DFT results

Task: estimate the r2SCAN with HSE06 band edges result for Eu on top of AlGaAs₂(001) (remark: this method failed a lab check: a barrier's change between two contacts on one III–V crystal; this method failed a lab check: a barrier's change between two nitrides or other such compounds on Si or Ge).
Answer: electron barrier 0.429 eV and hole barrier 1.31 eV

Task: estimate the r2SCAN+rVV10 with HSE06 band edges result for trigonal Rb₂PtC₂(10-10) with a body-centered tetragonal In(110) overlayer (remark: this method failed a lab check: a barrier's change between two metals on one substrate).
Answer: electron barrier 1.16 eV and hole barrier 0.324 eV

Q: What does r2SCAN+rVV10 with HSE06 band edges give for the W(100)/ML MoS₂ contact (remark: the sheet didn't stay whole; this method failed a lab check: a barrier's change between two contacts, against spectra)?
A: The electron barrier is 0.781 eV and the hole barrier is 1.30 eV.

Task: estimate the r2SCAN+rVV10 with HSE06 band edges result for trigonal SiO₂(10-10) with a bcc W(110) overlayer (remark: this method failed a lab check: a barrier's change between two metals on one substrate).
Answer: electron barrier 3.47 eV and hole barrier 4.39 eV
Experimentally, W on SiO2 (amorphous) has a Schottky barrier for electrons of 3.6 eV (film).

Task: estimate the r2SCAN+rVV10 with HSE06 band edges result for cubic ZnS(110) with a cubic Mo₃Si(110) overlayer (remark: this method failed a lab check: a barrier's change between two metals on one substrate).
Answer: electron barrier 1.46 eV and hole barrier 1.95 eV

Q: What does r2SCAN+rVV10 with HSE06 band edges give for P-6m2 WC(11-20) on P42/mnm SnO2(101), fit 2 (remark: this method failed a lab check: a barrier's change between two metals on one substrate)?
A: The electron barrier is 0.137 eV and the hole barrier is 2.72 eV.

Q: What does r2SCAN+rVV10 with HSE06 band edges give for monoclinic HfO₂(10-1) with a tetragonal NbAs(001) overlayer (remark: this method failed a lab check: a barrier's change between two metals on one substrate)?
A: The electron barrier is 1.09 eV and the hole barrier is 4.58 eV.

Q: What does r2SCAN with hybrid band edges give for Sc₂Si₂O₇ deposited on GaN (remark: a learned potential made the glass; this method failed a lab check: barrier for electrons)?
A: The electron barrier is 2.73 eV.

Task: estimate the r2SCAN+rVV10 with HSE06 band edges result for cubic C(111) with a cubic Ir(110) overlayer, fit 4 (remark: this method failed a lab check: a barrier's change between two metals on one substrate).
Answer: electron barrier 4.28 eV and hole barrier 1.03 eV

Q: What does r2SCAN with HSE06 band edges give for Ru on top of ZnS(110) (remark: this method failed a lab check: a barrier's change between two contacts on one III–V crystal; this method failed a lab check: a barrier's change between two nitrides or other such compounds on Si or Ge)?
A: The electron barrier is 1.34 eV and the hole barrier is 2.02 eV.

Q: What does r2SCAN+rVV10 with HSE06 band edges give for X₁-La₂SiO₅(100) with a fcc Al(111) overlayer (remark: this method failed a lab check: a barrier's change between two metals on one substrate)?
A: The electron barrier is 2.01 eV and the hole barrier is 4.23 eV.

Q: What does r2SCAN+rVV10 with HSE06 band edges give for Pnnm Pd2B(110) on P21/c HfO2(11-1) (remark: this method failed a lab check: a barrier's change between two metals on one substrate)?
A: The electron barrier is 1.94 eV and the hole barrier is 3.73 eV.

Q: What does r2SCAN+rVV10 with HSE06 band edges give for the Ca₂N/ML SnO contact (remark: the sheet didn't stay whole; this method failed a lab check: a barrier's change between two contacts, against spectra)?
A: The electron barrier is 1.61 eV and the hole barrier is 2.38 eV.

Q: What does r2SCAN with HSE06 band edges give for Eu on top of InP(110) (remark: this method failed a lab check: a barrier's change between two contacts on one III–V crystal; this method failed a lab check: a barrier's change between two nitrides or other such compounds on Si or Ge)?
A: The electron barrier is 0.309 eV and the hole barrier is 1.03 eV.

Task: estimate the r2SCAN+rVV10 with HSE06 band edges result for cubic SrS(100) with an orthorhombic HfSi(110) overlayer (remark: this method failed a lab check: a barrier's change between two metals on one substrate).
Answer: electron barrier 1.00 eV and hole barrier 2.42 eV

Task: estimate the r2SCAN+rVV10 with HSE06 band edges result for P-3m1 Ti2O(0001) on Fd-3m C(111) (remark: this method failed a lab check: a barrier's change between two metals on one substrate).
Answer: electron barrier 4.17 eV and hole barrier 1.14 eV